Computed values

compound  space group  case  theory  result
HfTaS2Se2  Pm  -  PBE+D3(BJ)  density of states N(E) averaged over approximately EF ± 0.4 eV 0.350 states/eV per atom
TiCoPtAl  Pmmm  Sc_Ti center, 25% Sc  PBE  density of states N(E) averaged over approximately EF ± 0.4 eV 0.661 states/eV per atom; spin polarization near EF 16.03 %; total spin magnetic moment of the cell 3.527 μB; largest atomic spin magnetic moment 0.901 μB
TiNbGe2  Amm2  Ag substituting for Ti, 25% Ag  r2SCAN  density of states N(E) averaged over approximately EF ± 0.4 eV 0.564 states/eV per atom
In2Ga4PSb5  Pm  Hg substituting for In (next to 4 Sb), 1 in 4  PBE  density of states N(E) averaged over approximately EF ± 0.4 eV 0.156 states/eV per atom